Simulation summary

At the DFT (r2SCAN) level, AgBi₂Sc [P4/mmm, no. 123] shows a DOS at EF with SOC of 0.59 per eV per atom.
According to DFT (r2SCAN), Co₃IrSc₂ [P6₃/mmc, no. 194] has a DOS at EF with SOC of 0.52 per eV per atom and a binding energy per atom relative to free atoms (SOC included) of 5.20 eV per atom.
According to r2SCAN+rVV10, AgCl₆Pb₂ [P4₂/mnm, no. 136] has a DOS at EF with SOC of 0.61 per eV per atom.
According to DFT (r2SCAN), AuGaV₆ [C2/m, no. 12] has a DOS at EF with SOC of 0.77 per eV per atom.
At the r2SCAN+rVV10 level, PtUSe4 [P2/m] shows a DOS at EF with SOC of 0.44 per eV per atom.
At the DFT (r2SCAN) level, Rh4Pt5Zn [P4/mmm] shows a DOS at EF with SOC of 1.24 per eV per atom and a binding energy per atom relative to free atoms (SOC included) of 4.95 eV per atom.
According to DFT (r2SCAN), AuCLa₄ [C2/c, no. 15] has a DOS at EF with SOC of 1.03 per eV per atom.
At the DFT (r2SCAN) level, Cs2CuU3O12 [R-3m] shows a DOS at EF with SOC of 0.32 per eV per atom.
According to r2SCAN+rVV10, Cl₃La₃Os [P2₁/m, no. 11] has a DOS at EF with SOC of 0.12 per eV per atom and a binding energy per atom relative to free atoms (SOC included) of 5.26 eV per atom.
According to DFT (r2SCAN), MoSi₆Ta₂ [C222, no. 21] has a DOS at EF with SOC of 0.26 per eV per atom.
According to r2SCAN+rVV10, Bi₂CaY₂ [P4/mbm, no. 127] has a DOS at EF with SOC of 0.27 per eV per atom.
According to DFT (r2SCAN), B₄CrW₃ [Amm2, no. 38] has a DOS at EF with SOC of 0.40 per eV per atom and a binding energy per atom relative to free atoms (SOC included) of 6.76 eV per atom.